Simulation summary

Au₅SiSb in P4/mmm, Pt_Au defect (12-fold site), 1 in 20 by DFT (LDA) → DOS within ~0.4 eV of EF 0.284 states/eV per atom
ordered In₃Te₁.₅Se₀.₅S₂ in P1 by DFT-PBEsol → DOS within ~0.4 eV of EF 0.232 states/eV per atom, energy of mixing ΔE_mix (reference states: In₃Se₂S₂ and In₃Te₂S₂, both in space group C2/m) 2.543 meV atom⁻¹
MnPt₂Sn₄ intermetallic in R3̄m, Co_Pt defect, 1 in 8 by r2SCAN+rVV10 → DOS within ~0.4 eV of EF 0.320 states/eV per atom, spin polarisation in the vicinity of the Fermi level 1.69 %, net spin magnetisation per cell 15.12 Bohr magnetons, maximum site-projected spin moment 3.983 Bohr magnetons
ScHf₂Al₃ intermetallic in Imma by optB88-vdW → DOS within ~0.4 eV of EF 0.771 states/eV per atom
Ir₃Rh₂ intermetallic in I4/mmm, Co_Rh defect, 1 in 10 by HSEsol → DOS within ~0.4 eV of EF 0.745 states/eV per atom, spin polarisation in the vicinity of the Fermi level 0.11 %, maximum site-projected spin moment 2.380 Bohr magnetons
WAl₄ intermetallic in Cm, Sn_Al defect (site 2 of 7), 1 in 24 by DFT-HSE06 → DOS within ~0.4 eV of EF 0.188 states/eV per atom
YAg₈Al₄ intermetallic in C2/m by GAM → DOS within ~0.4 eV of EF 0.322 states/eV per atom
iridium platinum silicide (IrPt₃Si₄) in Pm by DFT-HSE06 → DOS within ~0.4 eV of EF 0.174 states/eV per atom
Ta2Nb5 in I4/mmm, neutral Nb vacancy (site 3 of 3), 35-atom cell by r2SCAN+SOC → DOS within ~0.4 eV of EF 1.312 states/eV per atom
NbMo₃S₄Se₄, Fe_Mo defect (next to 2 S and 4 Se) in a sheet, 11.1% Fe by DFT-HSE06 → DOS within ~0.4 eV of EF 0.128 states/eV per atom
titanium vanadium molybdenum carbide (Ti₂VMoC₄) in R3m, Al_Ti defect (site 1 of 2), 1 in 8 by DFT-r2SCAN (remark: doubtful: the cells may differ in a second way, such as a distortion that only some of them made, so their differences needn't come from the stated change) → DOS within ~0.4 eV of EF 0.323 states/eV per atom
Cu₅Zn₆ intermetallic in Immm by HSE12s → DOS within ~0.4 eV of EF 0.240 states/eV per atom
Ta₂IrAl₃ intermetallic in P6₃/mmc by HSEsol+SOC → DOS within ~0.4 eV of EF 0.394 states/eV per atom
yttrium platinum phosphide (YPtP) in P6̄m2, Hf_Y defect, 1 in 12 by r2SCAN+rVV10 → DOS within ~0.4 eV of EF 0.345 states/eV per atom
Pd₃Te₂Se₂ in Cm by SG4 → DOS within ~0.4 eV of EF 0.511 states/eV per atom
palladium silver selenide (Pd₃AgSe₆) in R3 by optB88-vdW (remark: doubtful) → DOS within ~0.4 eV of EF 0.475 states/eV per atom